DFT-HSE06 predicts that an In atom (bonded to 6 O at 2.12 to 2.25 Å; 4.1 Å from the defect's centre; 4.1 Å into the amorphous InGaZn4O7 from the interface) at a Zn vacancy with added H (charge -1; 1.4 Å into the amorphous InGaZn4O7 from the interface) in a stack of amorphous HfO2 on amorphous InGaZn4O7 (remark: one small model of the interface; includes a wider rearrangement of the stack; the passivant doesn't stay bonded at the defect) has an IAO atomic charge of indium in the electronic ground state of 1.08 e.